First-principles data

[HISS] Au2 Pd6 Zr1 (100) surface (space group C2/m, no. 12), 16.8 Å film (remark: doubtful: it includes the strain energy of another functional's geometry): γ_surf = 1.51 J/m2
[DFT (r2SCAN)] Sb1 Sc1 Ti2 (110) surface (space group Cmcm, no. 63), 7.8 Å film: near-Fermi-level density of states (DOS, window half-width ≈ 0.2 eV) = 1.129 states/eV per atom
[DFT (PBEsol)] Ga1 N4 P1 Zn2 (100) surface (space group I-4, no. 82), 6.7 Å film (remark: doubtful: the cell's symmetry or starting geometry may have kept it from a lower structure): calculated band-gap energy = 0.25 eV
[DFT-LDA] Br1 Cl1 O2 Pb2 Sr1 (space group P-1, no. 2): volume = 23.1 Å3/atom
[vdW-DF-C09] Mn1 Pd1 S2 (10-10) surface (space group R-3m, no. 166), 5.4 Å film: magnetization M = 0.46 μB per atom
[DFT (PBEsol)] Cu2 Pt9 W1 (space group P4/mmm, no. 123), neutral platinum vacancy (VPt) (site 1 of 4), 48-atom cell, from the pure elements: formation energy = 1.49 eV
[DFT (r2SCAN)] Ag1 Au1 S2 (space group P-1, no. 2), copper atom occupying a silver lattice site (CuAg), 1 in 9: cell parameter a = 3.525 Å, b = 4.321 Å, c = 6.487 Å, ⟨d⟩ from the doped site to its 2 NNs = 2.186 Å, ΔV_atom/V_atom = -0.502 %
[DFT (r2SCAN)] TaNb2W2Mo (space group Amm2), neutral Nb vacancy (14-fold site), 24-atom cell: near-Fermi-level density of states (DOS, window half-width ≈ 0.4 eV) = 0.744 states/eV per atom
[DFT (PBEsol)] Nb5Te (space group Cmmm), neutral Nb vacancy (site 3 of 3), 24-atom cell, Nb-rich: formation energy = 2.92 eV
[r2SCAN+D3(BJ)] Ag3 Zr2 (space group I4/mmm, no. 139), niobium atom occupying a zirconium lattice site (NbZr), 1 in 10: near-Fermi-level density of states (DOS, window half-width ≈ 0.4 eV) = 0.519 states/eV per atom
[hybrid DFT (HSE06)] NbAu2 (space group I4/mmm), (001) surface, 18.1 Å film: E_vac − EF = 4.24 eV
[DFT (r2SCAN)] RaMoF6 (space group R-3m) (remark: doubtful: the cells may differ in a second way, such as a distortion that only some of them made, so their differences needn't come from the stated change): cell parameter a = 7.656 Å, c = 7.452 Å